When an isolated pair of neutral He and Ag atoms (lowest electronic state found, spin-unrestricted) is calculated with scalar-relativistic r²SCAN, the spin-squared expectation value ⟨S²⟩ at 2.2 Å is 0.75, the spin-squared expectation value ⟨S²⟩ at 2.4 Å is 0.75, the spin-squared expectation value ⟨S²⟩ at 2.6 Å is 0.75 and the spin-squared expectation value ⟨S²⟩ at 2.8 Å is 0.75. We ran scalar-relativistic r²SCAN on an isolated pair of neutral K and Ir atoms (lowest electronic state found, spin-unrestricted) and found that its spin-squared expectation value ⟨S²⟩ at 0.3 Å is 0.00, its spin-squared expectation value ⟨S²⟩ at 0.35 Å is 0.00, its spin-squared expectation value ⟨S²⟩ at 0.4 Å is 0.00, its spin-squared expectation value ⟨S²⟩ at 0.45 Å is 0.00, its spin-squared expectation value ⟨S²⟩ at 0.5 Å is 0.00 and its spin-squared expectation value ⟨S²⟩ at 0.6 Å is 0.00. When an isolated pair of neutral Na and Os atoms (lowest electronic state found, spin-unrestricted) is calculated with scalar-relativistic r²SCAN, the spin-squared expectation value ⟨S²⟩ at 0.6 Å is 3.76, the spin-squared expectation value ⟨S²⟩ at 0.7 Å is 3.76, the spin-squared expectation value ⟨S²⟩ at 0.8 Å is 3.76, the spin-squared expectation value ⟨S²⟩ at 0.9 Å is 3.77, the spin-squared expectation value ⟨S²⟩ at 1 Å is 0.93 and the spin-squared expectation value ⟨S²⟩ at 1.1 Å is 0.76. When the Be–Ge pair (neutral atoms, isolated) (lowest electronic state found, unrestricted calculation) is calculated with scalar-relativistic r²SCAN, the spin-squared expectation value ⟨S²⟩ at 1.4 Å is 2.01, the spin-squared expectation value ⟨S²⟩ at 1.5 Å is 2.18, the spin-squared expectation value ⟨S²⟩ at 1.6 Å is 2.18, the spin-squared expectation value ⟨S²⟩ at 1.8 Å is 2.16 and the spin-squared expectation value ⟨S²⟩ at 2 Å is 2.18.